First-principles data

Crystal; Symmetry; System; Functional; Remark; Result
2H-tin disulfide; P-3m1, No. 164; freestanding sheet, 1 layer; vdW-DF-cx; doubtful: it includes the strain energy of another functional's geometry; E_f -0.47 eV per atom
titanium oxybromide; Pmmn, No. 59; freestanding sheet, 1 layer; MACE-MPA-0 (machine-learned potential); doubtful: it includes the strain energy of another functional's geometry; E_f -2.29 eV per atom
GeSi2; C2/m, No. 12; (100)-oriented surface, 11.8 Å film, hydrogen-capped; optB86b-vdW; doubtful: it includes the strain energy of another functional's geometry; surface energy γ relative to the bulk crystal and gas-phase H2 0.425 J m⁻²
wurtzite Si0.5Ge0.5; -; (10-10)-oriented surface, 13.6 Å film, hydrogen-capped; PET-OMat-S (machine-learned potential); -; surface energy γ relative to the bulk crystal and gas-phase H2 0.145 J m⁻²